Simulation summary

compound  case  theory  remark  result
thermal ALD of NiSi2 on Si-terminated NiSi2(111) from Ni(PF3)4, then SiH2I2  doses: 10 Pa for 2 s then 100 Pa for 10 s, with 5 s purges  a mean-field microkinetic model on r2SCAN+rVV10//rev-vdW-DF2 (worse than guessing on published processes)  this model missed its lab check; no growth of NiSi2; that may be false, as this functional puts deposition too far uphill  net growth per cycle (GPC) of Ni at 100 °C 0.00 atoms/nm²; net growth per cycle (GPC) of Si at 100 °C 0.00 atoms/nm²; net growth per cycle (GPC) of Ni at 200 °C 0.00 atoms/nm²; net growth per cycle (GPC) of Si at 200 °C 0.00 atoms/nm²; net growth per cycle (GPC) of Ni at 400 °C 0.00 atoms/nm²; net growth per cycle (GPC) of Si at 400 °C 0.00 atoms/nm²
thermal ALD of NiSi on Ni/Si-terminated NiSi(111) from Ni(dmap)2, then SiH3N(CH3)2  doses: 10 Pa for 2 s then 100 Pa for 10 s, with 5 s purges, dmap: 1-dimethylamino-2-propoxide  a mean-field microkinetic model on rev-vdW-DF2 (worse than guessing on published processes)  this model missed its lab check; the precursor already loosens a ligand as it lands; the model has no sink for the precursor's carbon, so any that stays limits growth; saturation is unsure, as dense layers rebuild the surface; no growth of NiSi, with solid C favoured; that may be false, as this functional puts deposition too far uphill; not yet steady  net growth per cycle (GPC) of Ni at 200 °C 0.0089 atoms/nm²; net growth per cycle (GPC) of Si at 200 °C 0.018 atoms/nm²
thermal ALD of Ni2Si on Ni-terminated δ-Ni2Si(100) (axes b < a < c) from Ni(iPr-amd)2, then SiH4  doses: 10 Pa for 2 s then 100 Pa for 10 s, with 5 s purges, iPr-amd: N,N'-diisopropylacetamidinate  a mean-field microkinetic model on optB88-vdW//rev-vdW-DF2 (worse than guessing on published processes)  this model missed its lab check; growth from the precursor alone may be false; the model has no sink for the precursor's carbon, so any that stays limits growth; saturation is unsure, as dense layers rebuild the surface; unlimited, CVD-like growth from an endless supply of gas, off the film's composition, with solid C favoured; the amount may depend on the film's assumed reach  net growth per cycle (GPC) of Ni at 200 °C 78 atoms/nm²; net growth per cycle (GPC) of Si at 200 °C 160 atoms/nm²